Within PET-OMat-S+D3(BJ) (machine-learned potential), SrCaO2 (space group I41/amd) (remark: without LO-TO splitting) is found to have a highest optical phonon frequency at Γ of 348 cm⁻¹.
In4N2PAs (space group Pm) was studied in PET-OMAD-S (machine-learned potential) (remark: without LO-TO splitting), where its highest optical phonon frequency at Γ equals 484 cm⁻¹.
Within PET-OMAD-S (machine-learned potential), MoNi5 (space group Cmmm) (at 4 GPa) (remark: without LO-TO splitting) is found to have a highest optical phonon frequency at Γ of 285 cm⁻¹.
BeZn3Se3Te (space group R3m) was studied in r²SCAN (remark: without LO-TO splitting), where its highest optical phonon frequency at Γ equals 482 cm⁻¹.
Within PBEsol, K2LiAlH6 (space group Fm-3m) (remark: without LO-TO splitting) is found to have a highest optical phonon frequency at Γ of 1481 cm⁻¹.
LaAsO4 (space group I41/a) was studied in PET-OMAD-S (machine-learned potential) (remark: without LO-TO splitting), where its highest optical phonon frequency at Γ equals 788 cm⁻¹.
ZrTiPt2Si2 (space group P-4m2) (-4.5% biaxial strain in the (001) plane) was studied in r²SCAN (remark: without LO-TO splitting), where its highest optical phonon frequency at Γ equals 365 cm⁻¹.
Bi4Te4SeS (space group P2/m) was studied in MACE-MPA-0+D3(BJ) (machine-learned potential) (remark: without LO-TO splitting), where its highest optical phonon frequency at Γ equals 197 cm⁻¹.